The (001) surface of CdZnGe2O6 (space group C2/c, monoclinic) (film thickness 10.6 Å) was studied in DFT-PBEsol, where its surface energy equals 0.97 J/m^2.

Within DFT (r2SCAN), the (10-11) surface of SnSb3 (space group R-3m) (12.3 Å film) (remark: doubtful: the cells may differ in a second way, such as a distortion that only some of them made, so their differences needn't come from the stated change) is found to have a surface energy of 0.33 J/m^2.